CdAl2Te4 [P-3m1] was studied in DFT-r2SCAN, where its electron DOS mass equals 0.31 mₑ, its effective electron mass mn* in the direction of lowest mass equals 0.21 mₑ, its largest principal value of the conduction-band effective mass tensor equals 0.30 mₑ, its energy of the next band above the CBM at the same k-point, relative to the CBM equals 0.51 eV, its density of states effective mass of holes mdh equals 5.12 mₑ and its smallest principal effective mass of holes equals 0.54 mₑ.
LiTaOF4 [P4/n] was studied in DFT-r2SCAN, where its formation energy from the elements equals -3.38 eV per atom.